Simulation summary

K5MnCl8 [Cmmm] by r2SCAN+U+rVV10 -> magnetization M 0.29 μB/atom
FeCdRb2Cl6 [C2/m] by r2SCAN+U+rVV10 -> magnetization M 0.00 μB/atom
NiMn3Mo2 [P63/mmc] by r²SCAN -> magnetization M 0.00 μB/atom
Ru2FeMn [Imm2] by r²SCAN -> magnetization M 0.00 μB/atom
PaSr2O4 [Pbam] by r²SCAN -> magnetization M 0.00 μB/atom
Cr3WV [Cmcm] by r²SCAN -> magnetization M 0.00 μB/atom
HfCr2RbO8 [C2/m] by r2SCAN+U -> magnetization M 0.08 μB/atom
Nb2CuLaO7Cl [Pbam] by r²SCAN -> magnetization M 0.00 μB/atom
Eu2Si5N8 [Pmn21] by r²SCAN -> magnetization M 0.93 μB/atom
Cr2LiCs3Br9 [P-3m1] by r2SCAN+U+rVV10 -> magnetization M 0.47 μB/atom
OsSr3K3O8 [R-3m] by r²SCAN -> magnetization M 0.07 μB/atom
GaTi5Ge3 [P63/mcm] by r²SCAN -> magnetization M 0.00 μB/atom
Mg2(O2)F5 [Cmmm] by r²SCAN -> magnetization M 0.11 μB/atom
Fe3Cu [Cmmm] by r²SCAN -> magnetization M 2.02 μB/atom
ZnPt3Mn2 [P4/mmm] by r²SCAN -> magnetization M 0.00 μB/atom
GaFe4Ge3 [R3] by r²SCAN -> magnetization M 0.96 μB/atom